formula; symmetry; theory; ΔE_f [eV atom⁻¹]
SmSbSe; No. 129; r2SCAN+rVV10; -1.6